Simulation summary

Formula & Symmetry & System & Functional & Remark & Largest shift of a host atom [Å] \\
\hline
Al$_{7}$P$_{2}$As$_{3}$Sb$_{2}$ & R3m & neutral Al self-interstitial (Al$_{i}$), periodic cell with 56 atoms & r2SCAN & - & 2.061 \\
Sn$_{3}$GeO$_{5}$ & P2$_{1}$ & neutral O vacancy (V$_{O}$) (site 4 of 5), periodic cell with 36 atoms & HSE06 & - & 0.431 \\
Ca3Ir4Ge4 & I-43m & neutral B interstitial, 33-atom cell & r2SCAN & - & 0.847 \\
YScIn2N4 & P21/m & neutral Y interstitial, 32-atom cell & r2SCAN & - & 2.739 \\
SrCoSi & P4/nmm & neutral N interstitial (N$_{i}$), periodic cell with 24 atoms & r2SCAN & - & 0.225 \\
Ta$_{5}$MoN$_{6}$ & P31m & neutral H interstitial (H$_{i}$), periodic cell with 36 atoms & r2SCAN & - & 0.099 \\
Ba$_{2}$Pd$_{3}$Ga$_{4}$Sn & C222 & neutral H interstitial (H$_{i}$), periodic cell with 30 atoms & r2SCAN & - & 0.170 \\
Ga6AlP3As4 & Cm & neutral Al interstitial, 42-atom cell & r2SCAN & doubtful: a label or description may not fit the structure that was computed & 2.503 \\